Computed values

Formula, Method, Remark, Work function of the parted electrode [eV], Unrelaxed work of separation [J/m²]
AlBe/a-HfO₂, r2SCAN, a learned potential made the glass, 4.11, 2.79
Ir3Zn on amorphous HfO2, r2SCAN, a learned potential made the glass, 4.52, 1.89